Si dangling bond (backed by two Si and one O) with B in place of the Si near the interface of SiO2 on Si0.75Ge0.25(001) strained to Si, 0.8 Å into the Si0.75Ge0.25 from interface 2; HSE06 (remark: one site in one model; shallow levels aren't counted); defect charge q stable over the whole Si0.75Ge0.25 bandgap 0.00 e